| Formula | Space group | System | Functional | Remark | Result | measured |
|---|---|---|---|---|---|---|
| ScTi3 | #63 | - | GGA-PBEsol | - | N(E) within ~0.2 eV of E_F 0.873 states/eV per atom | - |
| Ru3CuAl6 | #38 | neutral Al vacancy defect (site 3 of 6), 30-atom supercell | HSE | - | N(E) within ~0.4 eV of E_F 0.272 states/eV per atom | - |
| MgZn2S2Se | #44 | (100) face, film thickness 5.8 Å | BEEF-vdW | - | VBM depth below vacuum 6.1 eV | - |
| Sc8SnGe3N2 | #38 | - | r²SCAN | - | volume 19 Å³ per atom | - |
| NbCoAl | Amm2 | neutral Co-on-Nb antisite (next to 5 Al, 7 Co and 4 Nb), 36-atom cell, from the pure elements | vdW-DF-C09 | doubtful: it includes the strain energy of another functional's geometry | defect formation energy 1.0 eV | - |
| InGaTe2 | #164 | - | HSE06+D3 | - | lattice constant a 4.191 Å; unit cell dimension c 17.70 Å; theoretical density 5.425 g/cm³; average nearest-neighbor distance ⟨d_NN⟩ 2.688 Å; average spacing between adjacent layers 8.851 Å | - |
| SrCd6Zn4 | #187 | - | HSE | - | calculated band gap 0.0 eV | - |
| La2PdZn | #11 | (010) face, film thickness 9.2 Å | rev-vdW-DF2 | - | N(E) within ~0.2 eV of E_F 0.858 states/eV per atom | - |
| Ga3AlP4 | #156 | - | GGA-PBEsol | - | calculated maximum gap around the Fermi energy 1.307 eV; calculated E_LUMO − E_HOMO 1.307 eV | - |
| NbW4Mo | #12 | (100) face, film thickness 3.9 Å | r²SCAN | - | work function 4.3 eV | - |
| PtPd3Au2 | P4/mmm | (101) surface, 13.6 Å film | EAM (force field) | - | surface energy per unit area 1.6 J m-2 | - |
| Sc3Ru2Pt | #123 | - | MACE-MPA-0 (machine-learned potential) | - | bulk modulus B 148 GPa | - |
| W4Ni9 | #166 | - | HSE | - | calculated band gap 0.0 eV | - |
| MgHgS2 | #26 | - | r²SCAN | - | volume 24 Å³ per atom | - |
| K5AuI4 | #139 | - | GGA-PBEsol | - | electron effective mass 0.64 m₀ | - |
| WO3 | Pbcm | - | HSE | - | calculated maximum gap around the Fermi energy 2.659 eV; calculated E_LUMO − E_HOMO 2.659 eV | WO3 (P21/c): band gap 2.7 eV |